In at the Σ11 (113)[1-10] symmetric tilt grain boundary in bcc Mo, Mo substitutional site, 1.7 Å off the boundary plane, 1 solute/0.99 nm²; r2SCAN (remark: this method missed its lab check); impurity segregation energy with respect to the substitutional position in bulk Mo (negative = attractive): -0.27 eV